DFT results

r2SCAN+U+rVV10 shifted to the HSE06 gap gives KCoInCl6 in C2, #5 a refractive index at 589 nm (along c) of 1.73, a refractive index at 589 nm (along a) of 1.76 and a refractive index at 589 nm (along b) of 1.76.
r2SCAN+rVV10 shifted to the HSE06 gap gives BiAuF8 in P21/m, #11 a refractive index at 589 nm (along b) of 2.00, a refractive index at 589 nm (at 24° from a) of 2.02 and a refractive index at 589 nm (at 39° from c) of 2.30.
r2SCAN+rVV10 shifted to the HSE06 gap gives RuS3Cl8 in P-1, #2 a refractive index at 589 nm (at 60° from a) of 2.29, a refractive index at 589 nm (at 35° from b) of 2.32 and a refractive index at 589 nm (at 38° from a) of 2.40.
r2SCAN shifted to the HSE06 gap gives Ba4RuIr2O10 in Cmc21, #36 a refractive index at 589 nm (along a) of 2.00, a refractive index at 589 nm (along b) of 2.74 and a refractive index at 589 nm (along c) of 2.19.